DFT results

* the reaction AlI3* + ScI3* → AlI4* + ScI2* on Al/Sc-terminated Al3Sc(111): harmonic transition-state theory on RPBE//rev-vdW-DF2 (remark: the barrier may be too low, as DFT didn't follow the whole path; only an estimate, as no saddle converged) log10 of the forward rate constant in s⁻¹ (200 °C, per site at unit coverages) -2.4, log10 of the forward rate constant in s⁻¹ (300 °C, per site at unit coverages) 0.3, log10 of the forward rate constant in s⁻¹ (400 °C, per site at unit coverages) 2.3
* β-silicon nitride, C_Si–Hᵢ, lowest-energy structure taken separately for each charge: DFT-r2SCAN (remark: not checked against measurements) relaxation volume (charge -3, Fermi level at the valence band top) 5.8 Å³, relaxation volume (charge -3, Fermi level at the conduction band bottom) -1.1 Å³, slope of the formation energy with tensile biaxial strain in the (001) plane (charge -3, Fermi level at the valence band top) -143 meV/%, slope of the formation energy with tensile strain under uniaxial stress along [100] (charge -3, Fermi level at the valence band top, minimum over orientations) -130 meV/%, slope of the formation energy with tensile strain under uniaxial stress along [100] (charge -3, Fermi level at the valence band top, maximum over orientations) 118 meV/%
* model ruthenium native oxide, disordered RuO₂ on Ru(0001), OH density 3.8 per nm², inhibitor layer of bis(dimethylamino)dimethylsilane (bound by SiMe2(NMe2)2 + H* → SiC4H12N* + C2H7N), 1.57 nm² supercell: rev-vdW-DF2//r²SCAN+rVV10 (remark: r2SCAN+rVV10 missed its lab check on layers' densities and losses; its electronic state is in doubt; one patch of a glass that a learned potential made) saturation coverage (until sites run out or further molecules gain over 1.3 eV less than the first) 2.5 molecules per nm²
* gallium nitride, Fᵢ center, charge +1, C1 symmetry, local vibrational mode: the highest of 2, mainly a stretch of N-F: DFT-r2SCAN (remark: may lie within the host's longitudinal optical band) harmonic wavenumber 777 cm-1, harmonic wavenumber (¹⁵N in place of ¹⁴N at an N 1.52 Å from the defect's F) 769 cm-1
* AlH₂(CH₂CHCH₂)(ads) → AlH₂(ads) + CH₂CHCH₂(ads) on mixed-terminated (Al/Ni) NiAl(110): harmonic transition-state theory on r²SCAN+rVV10//rev-vdW-DF2 (remark: the same calculation in rev-vdW-DF2 missed its lab check on barriers) log10 of the forward rate constant in s⁻¹ (200 °C) 7.3, log10 of the forward rate constant in s⁻¹ (300 °C) 8.1, log10 of the forward rate constant in s⁻¹ (400 °C) 8.7, log10 of the backward rate constant in s⁻¹ (300 °C, per site at unit coverages) 10.2, log10 of the reaction probability per collision from the gas (300 °C) 0.0
* Ge–O bond cleavage in Ge(OH)₂F-OSiH₃ (a cluster model of SiGe oxide) by aqueous OH⁻, with 3 extra explicit water molecules and 1 M etchant, via an associative route: PBE0-D3(BJ)/SMD//B3LYP-D4 (remark: this method missed its lab check; the change with temperature is unreliable) log10 of the Eyring rate per bond in s⁻¹ (80 °C, 1 mol/L of etchant) 6.3
* gas-phase ion-pair formation e⁻ + TiCp(NH2) → Ti(NH2)⁺ + Cp⁻ + e⁻: B2GP-PLYP-D3(BJ)//ωB97X-D3(BJ) (remark: not checked against measurements) thermochemical threshold energy at 0 K 8.89 eV
* fragmentation of an isolated TaCl₅(AsH₃) molecule into TaCl₅⁻ and AsH₃ upon electron attachment: PBE0-D3(BJ)//ωB97X-D3(BJ) (remark: not checked against measurements) thermochemical threshold energy at 0 K -1.97 eV
* La,Ta-codoped polar orthorhombic ZrO₂ (Pca2₁) with 12.5% La and 12.5% Ta on the cation sites, cell and ions relaxed to zero stress, single Zr₂₄La₄Ta₄O₆₄ SQS cell, single-domain state, 1 along the long axis, 3 along P measured from the fluorite phase: DFT-PBEsol (remark: not checked against measurements; the polar phase is strongly distorted) piezoelectric constant e31 -2.28 C/m², piezoelectric constant e32 -2.01 C/m², piezoelectric constant e15 -0.44 C/m², piezoelectric constant e24 0.76 C/m²
* rhombohedral LaAlO3 (R-3c), interstitial Na, in the lowest form on its migration path: DFT-r2SCAN (remark: rough, as the host's stress is far from linear; not checked against measurements) relaxation volume (charge +1, Fermi level at the valence band top) 15.8 Å³, relaxation volume (charge +1, Fermi level at the conduction band bottom) 14.8 Å³
* reaction 3 Rh(Me-amd)(CO)2(g) + 4 SiH3CH3(g) → Rh3Si4(s) + 3 HMe-amd(g) + 2 C2H4(g) + 6 CO(g) + 13/2 H2(g), HMe-amd: N,N'-dimethylacetamidine, Me-amd: N,N'-dimethylacetamidinate: CCSD(T) with measured sublimation enthalpies and rev-vdW-DF2's formation energy of the solid reaction enthalpy at 298 K -1.95 eV
* Si dangling bond (backed by three O) with As in place of the Si near the interface of SiO2 on Si(001), 3.1 angstroms inside the SiO₂ (amorphous) from interface 1: DFT-r2SCAN (remark: one site in one model; not checked against measurements) passivation reaction energy (negative if exothermic) exchanging atoms with grey As and Si (Fermi level at mid-gap of Si) 1.77 eV
* AlN(10-10) with 1 ML OH atop surface Al and 1 ML H atop surface N (one per site), band of the antisymmetric Al-N stretch of NH bonded to three Al (mixed with the skeletal bend at NH bonded to three Al; skeletal bend at Al bonded to three N and O; 9 modes per cell), cell area 0.9 nm²: r²SCAN+rVV10 (remark: not checked against measurements) infrared intensity (per cell, field normal to the surface) 2.0 km/mol
* Nb₂O₅ glass, one He atom, lowest-energy site in one cell, centered 3.05 Å from the nearest atom of the pristine glass, shortest contact He–O 3.06 Å: PBE0-D3(BJ) on r²SCAN+rVV10 geometries (remark: not checked against measurements; a learned potential made the glass) solution energy (from the free gas, negative if bound) -0.06 eV
* Ti(CH₃C(CH₃)O)* → Ti* + CH₃C(CH₃)O* on TiN(100) (mixed N/Ti termination): rev-vdW-DF2 (remark: this method missed its lab check) activation barrier from the adsorbed reactant 1.78 eV
* GaEt3 adsorbed on hydroxylated rutile SnO2(110), with 4.7 terminal OH and 4.7 bridging OH per nm², non-dissociative adsorption, θ = 0.78 nm⁻²: RPBE-D3//r²SCAN+rVV10 (remark: not checked against measurements; the gap nearly closes, so it's sensitive to the cell and method; depends on the slab's thickness; at best metastable, as a reacted form is lower in r2SCAN+rVV10) adsorption energy (negative if bound) -0.82 eV
* amorphous In-Ga mixed oxide with a molar In-to-Ga ratio of 1:1, O atom (bonded to 3 In and 1 Ga at 1.87 to 2.26 Å), defect-free quenched configuration #3: DFT-r2SCAN (remark: such values missed their lab check; a learned potential made the glass) quadrupole coupling C_Q of ¹⁷O -2.27 MHz, field-gradient asymmetry η 0.13
* gas-phase ion-pair formation e⁻ + GeCl(NMe2) → GeCl⁺ + NMe2⁻ + e⁻: ωB97M-V//ωB97X-D3(BJ) (remark: not checked against measurements) thermochemical threshold energy at 0 K 10.12 eV
* vacant O site in amorphous In–Ga–Zn oxide (In:Ga:Zn = 4:1:1), simulation cell of 174 atoms, sample ID 6: DFT-r2SCAN (remark: a learned potential made the glass; not checked against measurements) mean energy over all O sites, relative to the most stable form found (charge +2, each only locally relaxed) 1.38 eV, standard deviation of the energy over all O sites (charge +2, each only locally relaxed) 0.66 eV
* reaction cyclo[C(CHC)CHCHCHCH]* → CHCHCHC(CH)CHC* on Ru(0001) precovered with 2.0 CN per nm², surface cell area 1.02 nm²: r²SCAN+rVV10//rev-vdW-DF2 (remark: not checked against measurements) reaction energy (each species adsorbed separately) 0.41 eV
* ruthenium aluminide (#221), γ-line for a rigid shift of 1/2[1-11] on the (110) plane, 2% in-plane biaxial tension (strain): DFT-r2SCAN (remark: not checked against measurements; this method probably overstates the magnetism) unstable stacking fault energy (relaxed only along the normal) 1087 mJ/m², fraction of the slip at the energy's maximum (relaxed only along the normal) 0.53, greatest restoring stress (relaxed only along the normal) 12.98 GPa, fault energy after the whole slip (relaxed only along the normal) 740 mJ/m²
* gallium phosphide, Co_Ga center: r²SCAN with HSE06 band edges (remark: a charge may not be stable; a further charge may be stable; this method missed its lab check) highest stable charge 2 e
* amorphous In-Zn oxide (In:Zn = 1:2), In atom (bonded to 6 O; 3.63 Å from the defect) at interstitial H (charge -1; as a hydroxyl; nearest metals Zn at 2.4 Å, Zn at 2.5 Å, In at 2.6 Å, In at 2.6 Å and In at 2.8 Å): HSE06 on r²SCAN geometries (remark: such values missed their lab check, which had only other elements; a learned potential made the glass; it may ionize in a larger cell; metals trap two of the electrons, and in HSE06 such forms are almost never as stable as charge +1; includes a lasting rearrangement of the glass) quadrupole coupling C_Q of ¹¹⁵In -149 MHz
* Nb3Si2 (P4/mbm), r2SCAN structure: DFT-PBEsol ballistic conductance per area (across the (001) plane) 0.460 ×10¹⁵ S/m², ballistic conductance per area (across the (100) plane) 0.674 ×10¹⁵ S/m², ballistic conductance per area (across the (110) plane) 0.652 ×10¹⁵ S/m², ballistic conductance per area (across the (101) plane) 0.518 ×10¹⁵ S/m², ballistic conductance per area (across the (111) plane) 0.550 ×10¹⁵ S/m²